{"formula": "Rb2SrCaAsP", "sg": "Pm", "case": "-1.5% uniaxial strain along [100]", "xc": "HSE06", "cell length a [angstrom]": 7.771, "unit-cell edge length b [angstrom]": 5.288, "c-axis lattice parameter [angstrom]": 10.57, "crystal density [g/cm³]": 3.092, "avg. NN distance rNN [angstrom]": 3.115, "shortest center-to-vertex distance in the As coordination polyhedron [angstrom]": 3.036}
{"formula": "RuZrNbN2", "sg": "R3m", "case": "-3% [0001] uniaxial strain, lateral dimensions fixed", "xc": "PBEsol", "density of states within about 0.2 eV of the Fermi energy [states/eV per atom]": 0.586, "E(ε) − E(0) [meV/atom]": 15.62, "longitudinal stress in uniaxial tension (+) or compression (−) [GPa]": -13.78}
{"formula": "InCuFe2S4", "sg": "I-42m", "case": "in the InCuFe2Se4 lattice", "xc": "PBEsol", "avg. NN distance rNN [angstrom]": 2.406, "average nearest-neighbor distance at the 4-coordinate S site [angstrom]": 2.439}
{"formula": "orthorhombic Bi2Se3", "sg": "Pnma", "case": "+0.75% uniaxial strain along [010]", "xc": "PBEsol", "conduction-band effective mass [m_0]": 0.19, "experiment": "unstrained Bi2Se3 (R-3m): electron mass 0.16 m_e (density-of-states, from transport, extrapolated to band edge)"}
{"formula": "ScMnSnN", "sg": "P-6m2", "xc": "PBEsol+DMFT", "maximum dynamically screened moment of a d shell in the paramagnetic state [μ_B]": 3.850, "max. instantaneous d moment [μ_B]": 3.967}
{"formula": "MgHfN2", "sg": "P3m1", "case": "ε_biax = -1% in the (11-20) plane", "xc": "r2SCAN", "E(ε) − E(0) [meV/atom]": 3.044, "mean biaxial stress (tension positive) [GPa]": -3.995}
{"formula": "SrCaTe4", "sg": "P4/nbm", "xc": "PET-OMat-S (machine-learned potential)", "remark": "without LO-TO splitting", "highest Γ-point phonon frequency [cm⁻¹]": 182}
{"formula": "Pt3Cu4", "sg": "R3m", "case": "(0001) plane strained biaxially by +2%, remaining dimensions unchanged", "xc": "HSE06", "density of states within about 0.2 eV of the Fermi energy [states/eV per atom]": 0.343}